First-principles data

GGA-PBEsol predicts that Sr$_{3}$SSe$_{2}$ (space group Immm) has a relative permittivity ε$_{r}$ (electronic contribution, averaged over directions) of 5.216 and a static refractive index n(0) averaged over directions of 2.284.
GGA-PBEsol gives PtAsO$_{2}$F$_{6}$ (space group Cmmm) a net magnetization of 0.09 Bohr magnetons per atom.
r²SCAN predicts that Bi$_{3}$Au$_{4}$Ca$_{4}$As (space group Imm2) has a lowest Γ-point phonon frequency excluding acoustic modes (imaginary reported as negative) of -46.40 cm-1.
PET-OMat-S (machine-learned potential) predicts that ScBr$_{2}$I (space group P6$_{3}$/mmc) has a volume of 33.6 Å³ per atom.
HSE predicts that Al$_{3}$GaN$_{3}$P (space group Cm) (+3% biaxial strain in the (010) plane, other dimensions held) has a computed electronic band gap of 0.00 eV.
r²SCAN predicts that Cu2RhAl3 (space group Cmmm) (remark: without LO-TO splitting) has an ω$_{max}$(Γ) of 345 cm-1.
mBEEF predicts that RuHfBaAs$_{2}$ (space group I$\bar{4}$m2) has a near-Fermi-level density of states (DOS, window half-width ≈ 0.2 eV) of 0.484 states/eV per atom.
WC gives AgCd$_{2}$Nb (space group P4/mmm) a near-Fermi-level density of states (DOS, window half-width ≈ 0.2 eV) of 0.575 states/eV per atom and an average Fermi velocity of 5.172 10⁵ m/s.
GGA-PBEsol predicts that ordered InAs$_{0.25}$Sb$_{0.75}$ (space group Pmm2) (-2% biaxial strain in the (001) plane) has a total energy per atom referenced to zero strain of 5.288 meV per atom and a mean in-plane stress σ$_{∥}$ (positive = tensile) of -1.313 GPa.
r²SCAN gives FeCoScGe$_{2}$ (space group I$\bar{4}$m2) (-1.5% biaxial strain in the (001) plane) a lowest Γ-point phonon frequency excluding acoustic modes (imaginary reported as negative) of 139.5 cm-1.
GGA-PBEsol gives Al$_{6}$AuCa (space group P4/mmm) a K$_{0}$ of 77 GPa.
GGA-PBEsol gives InGa$_{2}$B$_{2}$P$_{5}$ (space group Cm) a K$_{0}$ of 98 GPa.
r²SCAN predicts that Ga$_{3}$In$_{3}$Sb$_{2}$P$_{4}$ (space group Cm) (+1.6% biaxial strain in the (001) plane, other dimensions held) has a total energy per atom referenced to zero strain of 5.968 meV per atom and a mean in-plane stress σ$_{∥}$ (positive = tensile) of 2.253 GPa.
HSE gives ordered ZrIn$_{0.5}$Al$_{0.5}$ (space group P4/mmm) (+1% biaxial strain in the (100) plane, other dimensions held) a near-Fermi-level density of states (DOS, window half-width ≈ 0.2 eV) of 0.513 states/eV per atom, an average Fermi velocity of 5.189 10⁵ m/s, a total energy per atom referenced to zero strain of 3.233 meV per atom and a mean in-plane stress σ$_{∥}$ (positive = tensile) of 2.459 GPa.
GGA-PBEsol predicts that platinum(IV) sulfide (space group Fd$\bar{3}$m) has a Poisson's ratio (Hill) of 0.289, a longitudinal wave speed c$_{L}$ in a polycrystal of 3.591 km s⁻¹, an aggregate shear-wave velocity V$_{S}$ of 1.956 km s⁻¹ and an elastic-constant Debye temperature T$_{D}$ of 237.0 K.
r²SCAN gives CdRb$_{2}$I$_{3}$Cl (space group Immm) a lowest Γ-point phonon frequency excluding acoustic modes (imaginary reported as negative) of 12.28 cm-1, a relative permittivity ε$_{r}$ (electronic contribution, averaged over directions) of 3.309 and a static refractive index n(0) averaged over directions of 1.819.